With r2SCAN meta-GGA, we obtain for MgB2C (space group No. 38) (spin-orbit: if heavy) a resistivity at 300 K of a square wire 8 nm wide in r2SCAN, with any correction for spin-orbit coupling of 44.2 μΩ cm.
With r2SCAN+rVV10, we obtain for ordered HgAs0.5P1.5 (space group No. 7) a calculated band gap of 1.16 eV.
With HSE06 with independent particles, at long wavelengths, we obtain for Al4GeSiTe2 (space group No. 121) (wavelength: 248) a long-wave refractive index by independent particles on HSE06's bands of 3.03 and a long-wave birefringence by independent particles on HSE06's bands of 0.034.
With HSE06 hybrid DFT, we obtain for AcCuO2 (space group No. 166) a highest vibration at Γ, without the longitudinal shift, in HSE06 of 634 cm⁻¹, a strength of the strongest infrared line in HSE06 of 1055 km/mol per formula unit, a strength per volume of all the infrared lines in HSE06 of 24.00 km/mol per Å³, a share of the strongest infrared line in the strength of all, in HSE06 of 56 % and a frequency of the strongest infrared line in HSE06 of 278 cm⁻¹.